Calculated properties

BeAg2SiSe4 (No. 82), donors: 10, acceptors: 10, bias: 0.3
functional: HSE06 with spin-orbit coupling
theoretical E_g^dir − E_g: 0.01 eV
m*_DOS,e (n side): 0.22 mₑ

Zn4Ca2BaON4 (No. 166)
functional: DFT-r2SCAN
density: 5.66 g/cm^3
E_compound − E_competing phases: 70 meV/atom
atomization energy per atom: 3.72 eV/atom

TeO2 (P-3m1), (0001) surface
functional: DFT-r2SCAN
E_vac − E_F: 5.95 eV

ordered Ge0.5Si0.5O2(021) surface (No. 13)
functional: DFT-r2SCAN
surface formation energy: 1.31 J m-2

MnLiF3 (No. 148)
functional: r2SCAN+U
shear modulus G: 25 GPa
Young's modulus E: 67 GPa

GeAs4Se8(110) surface (No. 216)
functional: r2SCAN+rVV10
remark: perhaps lowered by a distortion
surface formation energy: 0.26 J m-2

Ga2InRu (No. 14), temperature: 300, bands: hse06, carriers: holes, doping: 19
functional: perturbation theory (r2SCAN)
high-frequency dielectric constant used as input to AMSET: 19.1

Ag9Ti4C3 (No. 166)
functional: a learned potential, Reuss's bound at 300 K, on a structure that the potential relaxed and DFT didn't
MLIP-predicted bulk modulus (Reuss average) at 300 K: 117.5 GPa